Calculated properties

wurtzite BeTe; r²SCAN+rVV10; atomic volume: 22 Å³/atom